Computed values

Formula	Symmetry	System	Method	Remark	Result
ordered PtSe₀.₅S₀.₅	P4̄m2, tetragonal	absolute temperature 600 K	DFT-r2SCAN	-	cubic anharmonicity of the forces at classical thermal amplitudes as a percentage of the harmonic term 19; percentage contribution of four-phonon processes to the scattering of heat-carrying phonons 16; coherences' conductivity κC as a percentage of total lattice thermal conductivity 0.00
BaNi2S4	P21/m	holes	r2SCAN with spin–orbit coupling	The undoped crystal's own electrons and holes change the coefficient by 10 μV/K or more up to 10¹⁸ per cm³ at 600 K and up to 10²⁰ at 900 K, and the second set's often at heavier doping and lower temperature too. Those values, of which some even have their sign reversed, hang on the gap, and on giving electrons and holes the same relaxation time. r2SCAN usually makes a gap too narrow. HSE06 gives these bands a gap of 1.95 eV	Seebeck coefficient at 900 K and a carrier concentration of 1e+18 cm⁻³ -291 μV/K; Seebeck coefficient at 900 K and a carrier concentration of 1e+19 cm⁻³ 36 μV/K; Seebeck coefficient at 900 K and a carrier concentration of 1e+20 cm⁻³ 376 μV/K; Seebeck coefficient at 900 K and a carrier concentration of 1e+21 cm⁻³ 197 μV/K
Zn5In2S8	I-4m2	electrons	r2SCAN with spin–orbit coupling	-	Seebeck coefficient at room temperature and a carrier concentration of 1e+18 cm⁻³ -290 μV/K; Seebeck coefficient at room temperature and a carrier concentration of 1e+19 cm⁻³ -118 μV/K; Seebeck coefficient at room temperature and a carrier concentration of 1e+20 cm⁻³ -32 μV/K
V₂Se₉	C2/c, monoclinic	-	r2SCAN+rVV10	-	pressure coefficient of the highest-frequency mode 3.1 cm-1/GPa; Grüneisen parameter of the highest-frequency mode 0.16; minimum mode Grüneisen parameter γ_min (ω ≥ 50 cm-1) -0.06; modulus of volume elasticity 18 GPa